A surface O atom (bonded to Si, and to Si of the adsorbate; 2.3 Å below the adsorbate-free surface's top heavy atom) beside reacted SiCl4 (split into Cl3Si (on O) and Cl (on Si)) on amorphous SiO2 surface at a coverage of 4.1 Si-CH3 groups per nm² (coverage 0.69 per nm²) was studied in PBEsol ΔSCF on r2SCAN+rVV10 geometries (remark: its lab check passed, but had no case like this; one small patch, and a learned potential made the glass; other products may be lower), where its binding energy Eb of the oxygen 1s level with respect to the vacuum level of the surface without adsorbates (calibrated to one measured line) equals 537.58 eV and its XPS chemical shift of O 1s from the substrate component equals 0.28 eV.